Simulation summary

We ran HISS on a (100) film of FeCo4Ge (about 15 Å thick (on the ordered crystal's own axes), with Ni for the outermost Co) (remark: doubtful: the cells may be in different spin or electronic states, so their differences needn't come from the stated change) and found that its E<sub>vac</sub> − E<sub>F</sub> is 4.17 eV.